Crystal & Space group & Method & Frequency of the highest optical mode at q = 0 neglecting LO–TO splitting [cm^-1] \\
\hline
La2RuC4 & Ibam & DFT-r2SCAN & 1363 \\
CaNi3Zn2 & Cmmm & DFT-r2SCAN & 288 \\
ThCr2Si2-type BaCo2As2 & - & DFT-r2SCAN & 267 \\